DFT results

With r2SCAN, we obtain for Fe migration by the interstitial mechanism in TaN (space group P-6m2) a net atomic charge of Fe from Bader analysis, lowest-energy state of -0.39 e, a Fe magnetic moment in the lowest-energy configuration of 0 μ_B, a ΔV_rel (ground state) of 14.0 Å3, a minimum Fe-N distance in the ground state of 1.86 Å and a minimum Fe-Ta distance in the ground state of 2.25 Å.
With r2SCAN, we obtain for Fe diffusion via vacancies in WSi2 (space group I4/mmm) (on the W sublattice, in a pair with one W vacancy) a net atomic charge of Fe from Bader analysis, lowest-energy state of 0.12 e, a Fe magnetic moment in the lowest-energy configuration of 1.86 μ_B, a ΔV_rel (ground state) of -6.0 Å3, a minimum Fe-Si distance in the ground state of 2.54 Å and a minimum Fe-W distance in the ground state of 3.19 Å.
With r2SCAN on r2SCAN+rVV10 geometries, we obtain for a Fe atom (in FeHO; bonded to O, and to 2 O of the surface) of the adsorbed product of the step O-Fe(C5H5)* + H2O → O-Fe(OH)* + CpH (earlier: FeCp2 binds at O-H and loses Cp as CpH) on α-cristobalite SiO2(101) slab with single (Q3) silanols at a coverage of 4.9 nm⁻² (surface concentration Γ = 0.61 nm⁻²) (remark: the product may have lower forms; less sure, as electrons probably drifted into a level that the hole pulls down) a Q_Bader of Fe (final state, incl. core-hole charge) of 1.56 e, a local spin magnetic moment on Fe in the core-hole state of 2.87 μ_B and a Bader electrons gained by the adsorbate upon core-hole creation (overestimates the charge transfer) of 0.55.